First-principles data

Compound; System; Theory; Remark; Number of s electrons gained within the atom's sphere on introducing the defect
amorphous InGaZnO4; "In atom (with a share of the trapped electrons; neighbours O at 2.07, 2.19, 2.37, 2.37 and 2.46 Å; nearest metal Zn at 2.71 Å; 2.0 Å from the defect) at an O vacancy (charge 0; the missing O was bonded to 1 In and 3 Zn; nearest metals Zn at 1.7 Å, Zn at 1.9 Å, In at 2.0 Å, Zn at 2.5 Å and Ga at 3.5 Å)"; r2SCAN; "a learned potential made the glass; it may ionize in a larger cell"; 0.12